Q: What does DFT-LDA give for CaGa₂Bi₂ (space group #194)?
A: The average volume per atom is 28.6 Å³ per atom.